r2SCAN predicts that triclinic VCaRbI₅Cl (No. 1) has a density of 3.728 g/cc, an avg. NN distance rNN of 2.752 Å, a cell parameter a of 7.398 Å, a b of 7.405 Å, a c of 7.726 Å and a mean Cl NN distance of 2.392 Å.